Simulation summary

At the r2SCAN molecular dynamics level, a recoiling O atom in HfO2 (monoclinic baddeleyite structure, axes a < b < c, β = 99°, bonded to 4 Hf, 192-atom cell at 0 K, kicked about 3° off [010], 48° from pointing at a bonded neighbour, on a line that passes 0.4 Å from the O atom 2.7 Å ahead, one trajectory after a recoil of 24.8 eV) shows a number of surviving Hf vacancies of 0.00, a number of surviving O vacancies of 1, a number of surviving interstitials, off-site atoms and antisites of 2, a number of atoms that replaced another atom of the same element of 2 and a final PKA distance d_final from its starting site of 0.1 Å.